DFT results

formula & space group & method & result \\
\hline
CuAu-ordered InAlAs$_2$ & P-4m2, tetragonal & HSEsol & static dielectric constant 12 \\
Fe$_{13}$Co$_3$ & Pm-3m, cubic & r2SCAN & max. atomic moment 2.83 Bohr magnetons; μ_0M_s 2.51 T; magnitude of the spin polarisation of the Fermi-level density of states 44 %; energy of the lowest non-ferromagnetic order relative to the ferromagnetic state 87 meV per magnetic atom \\